Simulation summary

## Mg$_2$CdZn$_3$Se$_6$ (P3m1)
r²SCAN results
enthalpy of formation: -0.84 eV/atom

## Fr$_2$KIBr$_2$ (C2/m)
r²SCAN results
average distance d$_{avg}$ from I to the 6 nearest atoms: 3.703 Å
average distance d$_{avg}$ from Br to the 6 nearest atoms: 3.665 Å

## W$_2$TiC$_3$ (Cm)
optB86b-vdW results
remark: doubtful: it includes the strain energy of another functional's geometry
enthalpy of formation: -0.21 eV/atom

## Ni$_2$AuCu (Cmmm)
WC results
enthalpy of formation: 0.15 eV/atom